Formula, Symmetry, Functional, Lowest optical phonon at the zone centre (negative if imaginary) [cm⁻¹]
Sn2GeN, P63/mmc, MACE-MPA-0 (machine-learned potential), -189.9